compound; symmetry; case; theory; DOS within ~0.4 eV of EF [states/eV per atom]
TiWAlC; P-6m2, no. 187; neutral vacant Al site (next to 6 Al and 6 W), periodic cell with 32 atoms; DFT-PBEsol; 0.445